monoclinic Na2Ta5N8 (P2/m), (001) surface by r²SCAN -> surface energy 0.91 J/m^2
cubic Ta4Co2C (Fd-3m), (311) surface by r²SCAN -> surface energy 3.22 J/m^2